DFT results

double perovskite NiMnSc2O6, (010) face
functional: r²SCAN+U
γ_surf: 1.73 J/m^2

SrRhSi2 [P21/m], (100) face
functional: DFT (r2SCAN)
γ_surf: 0.96 J/m^2